DFT results

Si2N2O [Cmc2_1, #36], N vacancy, total spin moment of 0 μB in the +1 charge state and 1 μB in the 0 charge state
functional: HISS
remark: the same atoms are lower as another defect; such values missed their lab check
FWHM at 0 K of the luminescence from electron capture by a centre of charge +1: 0.61 eV
free-to-bound emission linewidth at 0 K (hole capture in charge state 0): 0.60 eV

β-Si3N4 [P63/m], Ag on Si's site, net spin 2 μB at charge -1 and 1 μB at charge -2
functional: HISS
remark: such values missed their lab check
FWHM at 0 K of the luminescence from electron capture by a centre of charge -1: 0.51 eV
free-to-bound emission linewidth at 0 K (hole capture in charge state -2): 0.49 eV

monoclinic HfO2 [P2_1/c, #14], native Hf interstitial, total spin moment of 1 μB in the +1 charge state and 0 μB in the 0 charge state, with a metastable structure in the +1 charge state
functional: HISS
remark: the host also self-traps holes; such values missed their lab check
free-to-bound emission linewidth at 0 K (hole capture in charge state 0): 0.45 eV

ZnGaInO4 [P2/m, #10], Mn substitutional on Ga, ordered cation arrangement, net magnetization 4 μB (q = 0), 5 μB (q = -1)
functional: DD-r²SCAN
remark: such values missed their lab check
free-to-bound emission linewidth at 0 K (hole capture in charge state -1): 0.56 eV